Computed values

When Cs3TaO2S2 (space group Imm2) is calculated with r2SCAN, the orientationally averaged electronic relative permittivity εr,∞ is 2.841 and the direction-averaged n(0) is 1.686.